DFT results

We ran PBEsol on NaLiCdSiO4 [Pmm2] (remark: doubtful: the cell and its end members may not have kept one structure) and found that its energy of mixing ΔE_mix (reference states: Li2CdSiO4 and Na2CdSiO4, both in space group Pmm2) is 7.386 meV per atom.